First-principles data

Compound, Space group, System, Functional, Result
Ag4CuAl3, "P2/m, No. 10", -, HSE, DOS within ~0.4 eV of EF 0.220 states/eV per atom
tetragonal Heusler FeRh2Sn, -, -, MS-B86bl, DOS within ~0.4 eV of EF 0.549 states/eV per atom; near-EF spin polarization -45.67 %; maximum local spin moment 3.262 μ_B
Ni2Ge, "P63/mmc, No. 194", "Cr_Ge defect, dopant: Cr, 16.7%", PBEsol+SOC, DOS within ~0.4 eV of EF 0.738 states/eV per atom; net μ_spin per cell 3.14 μ_B; maximum local spin moment 2.625 μ_B; largest single-atom μ_orb (magnitude) 0.012 μ_B
LaRhGa6, "P4/mmm, No. 123", -, HSE, DOS within ~0.4 eV of EF 0.261 states/eV per atom
Nb2W3Si3C8, "P3m1, No. 156", "In_Nb defect (site 1 of 2), dopant: In, 12.5%", r2SCAN+SOC, DOS within ~0.4 eV of EF 0.419 states/eV per atom
Hf3Zr3PdSb2, "P31m, No. 157", "v_Hf^0 defect, 27-atom supercell", r²SCAN, DOS within ~0.4 eV of EF 0.717 states/eV per atom
Hf5Ga2C3, C2/m, "neutral Ga vacancy, 30-atom cell", TM, DOS within ~0.4 eV of EF 0.345 states/eV per atom
Ba2MgAu6Si, R-3m, "Ag substituting for Au, 1 in 18", HSE, DOS within ~0.4 eV of EF 0.368 states/eV per atom
Ti4N2PSb, "P-6m2, No. 187", -, GGA-PBEsol, DOS within ~0.4 eV of EF 0.555 states/eV per atom
MoCrPt14, P4/mmm, "neutral Pt vacancy (site 3 of 5), 32-atom cell", GGA-PBEsol, DOS within ~0.4 eV of EF 1.179 states/eV per atom; near-EF spin polarization 13.38 %; maximum local spin moment 2.577 μ_B
Ti2PtPd, Cmmm, "neutral Ti vacancy, 32-atom cell", GGA-PBEsol, DOS within ~0.4 eV of EF 1.078 states/eV per atom
Ni2Si3, "P63/mmc, No. 194", "v_Ni^0 defect, 40-atom supercell", rMS-RPBEl, DOS within ~0.4 eV of EF 0.278 states/eV per atom
TiPt, "P4/mmm, No. 123", "Ti_Pt^0 defect, 32-atom supercell", GGA-PBEsol, DOS within ~0.4 eV of EF 1.006 states/eV per atom
BaPd2P, "I41/amd, No. 141", "O_i^0 defect, 32-atom supercell", r²SCAN, DOS within ~0.4 eV of EF 0.320 states/eV per atom
La2Cu3MnGe4, "C222, No. 21", "Si_Ge defect (site 1 of 3), 1/12 substitution", HISS, DOS within ~0.4 eV of EF 0.206 states/eV per atom; near-EF spin polarization 18.10 %; net μ_spin per cell 12.66 μ_B; maximum local spin moment 4.321 μ_B
Ti2SnS2SeTe3, "P1, No. 1", -, MS-B86bl, DOS within ~0.4 eV of EF 0.414 states/eV per atom
hexagonal NbSi2, -, -, r2SCAN+rVV10, DOS within ~0.4 eV of EF 0.304 states/eV per atom
YPd2Al, "P63/mmc, No. 194", "Al_Y^0 defect, 32-atom supercell", AM05, DOS within ~0.4 eV of EF 0.523 states/eV per atom
Hf6ZrNbN8, "C2, No. 5", -, GGA-PBEsol, DOS within ~0.4 eV of EF 0.301 states/eV per atom; enthalpy of mixing ΔH_mix from the C2/c end members Hf3NbN4 and Hf3ZrN4 -0.975 meV/atom
Au4GaSnSb2, "I4/mmm, No. 139", "Sb_Au^0 defect (next to 1 Ga, 4 Sb and 1 Sn), 32-atom supercell", LDA, DOS within ~0.4 eV of EF 0.427 states/eV per atom
Ta2Rh5Ni, "Pbam, No. 55", "Fe_Ni defect, 1/4 substitution", r²SCAN, DOS within ~0.4 eV of EF 0.577 states/eV per atom; near-EF spin polarization 3.97 %; maximum local spin moment 2.870 μ_B
VCuAl, "I4mm, No. 107", "Va_V^0 defect, 27-atom supercell", HSE, DOS within ~0.4 eV of EF 0.287 states/eV per atom
RbF2, I4/mmm, "Cl substituting for F, 1 in 16", r²SCAN, DOS within ~0.4 eV of EF 0.803 states/eV per atom
Ni2SbTe3, "P-3m1, No. 164", "Ga_Ni defect (next to 6 Te), 1/12 substitution", LDA, DOS within ~0.4 eV of EF 0.532 states/eV per atom